First-principles data

When the exchange reaction PtF6(g) + GeH4(g) → PtHF5(g) + GeH3F(g) is calculated with ωB97X-D3(BJ), the interatomic distance R(Ge-F) of the newly created bond in the second product is 1.75 Å, the Mayer's bond order for the new germanium-fluorine bond in the second-listed product is 0.92 and the Hirshfeld (stockholder) charge on the second product's Ge atom is 0.41 e.